First-principles data

- CsK2InBr4 (I4/mmm, No. 139): DFT-PBEsol electron effective mass 0.47 electron masses
- CsMg2Hg2As3 (Pmmm, No. 47): TASK electron effective mass 0.13 electron masses